Calculated properties

We ran optB88-vdW//rev-vdW-DF2 on surface decomposition of CH₂OH* to CHOH* + H* on the Si termination of tetragonal-phase WSi₂(112) (remark: the same calculation in rev-vdW-DF2 missed its lab check) and found that its forward activation barrier from the adsorbed reactant is 1.62 eV.

When the elementary step CH₃CH* → CH₃C* + H* on the Al-terminated (110) surface of γ-TiAl is calculated with RPBE//rev-vdW-DF2, the forward activation barrier from the adsorbed reactant is 0.45 eV.

We ran optB88-vdW//rev-vdW-DF2 on CH₃NC(ads) → CH₂NC(ads) + H(ads) on CoAl(110) with mixed Al/Co termination (remark: the same calculation in rev-vdW-DF2 missed its lab check) and found that its forward activation barrier from the adsorbed reactant is 1.20 eV.

We ran RPBE//rev-vdW-DF2 on SiI₂OCH(CH₃)₂* → CH₃CH(CH₃)O* + SiI₂* on Si-terminated C54-TiSi₂(111) and found that its forward activation barrier from the adsorbed reactant is 0.40 eV.

When CH₃NCH₂CHN(CH₂)CH₃(ads) → CH₃N(CH₂)CHCHNCH₃(ads) + H(ads) on CoSi(100) with mixed Co/Si termination is calculated with optB88-vdW//rev-vdW-DF2 (remark: the same calculation in rev-vdW-DF2 missed its lab check), the forward activation barrier from the adsorbed reactant is 1.12 eV.

When the surface reaction CCHCHCHCCHCHC_ads → CCHCHCHC_ads + CHCHC_ads on Rh(111) with a N precoverage of 4.0 × 10¹⁴ atoms/cm² (in-plane cell area 1.01 nm²) is calculated with rev-vdW-DF2 (remark: this method missed its lab check on clean surfaces' barriers; the layer rearranges into a higher form than its reference, and a lower one may exist), the forward activation barrier from the adsorbed reactant is 1.28 eV, the activation energy of the reverse reaction from the separately adsorbed products is 1.05 eV and the ΔE_TS relative to the clean surface (gas-phase reference for both) is 0.96 eV.

We ran rev-vdW-DF2 on the reaction Ir(EtCp)(chd)* → Ir(cyclo[CH2CHCHCHCHCH])(EtCp)* + H* on Ir(211) (chd: 1,3-cyclohexadiene) (remark: this method missed its lab check; DFT didn't follow the whole path) and found that its forward activation barrier from the adsorbed reactant is 0.13 eV and its energy of the activated complex relative to the reactant in the gas phase is -4.84 eV.

We ran RPBE//rev-vdW-DF2 on the reaction Ru(cymene)(chd)* → Ru(cymene)* + chd* on Ru(0001) (chd: 1,3-cyclohexadiene, cymene: p-cymene) (remark: the path may rise further; only an estimate, as no saddle converged; the reactant is unbound in this method, so this means little) and found that its forward activation barrier from the adsorbed reactant is 0.75 eV.

We ran r2SCAN+rVV10//rev-vdW-DF2 on conversion of the ring species cyclo[CH₂CH₂CH₂CH₂CH]* to cyclo[CH₂CH₂CH₂CHCH]* with release of H* onto Co(0001) (remark: the same calculation in rev-vdW-DF2 missed its lab check) and found that its forward activation barrier from the adsorbed reactant is 0.15 eV.

We ran r2SCAN+rVV10//rev-vdW-DF2 on SiHI₂* -> SiI₂* + H* on RhSi(011) with the MnP structure, Si-terminated, in the b < a < c setting (remark: the same calculation in rev-vdW-DF2 missed its lab check) and found that its forward activation barrier from the adsorbed reactant is 0.40 eV.

We ran optB88-vdW//rev-vdW-DF2 on SiO* → O* + Si* on Al/Sc-terminated Al₃Sc(111) (remark: the same calculation in rev-vdW-DF2 missed its lab check) and found that its forward activation barrier from the adsorbed reactant is 0.09 eV and its energy of the activated complex relative to the reactant in the gas phase is -2.51 eV.

We ran optB88-vdW//rev-vdW-DF2 on CCCC(ads) → 2 C2(ads) on RuAl(100) with Al termination (remark: the same calculation in rev-vdW-DF2 missed its lab check) and found that its forward activation barrier from the adsorbed reactant is 0.57 eV.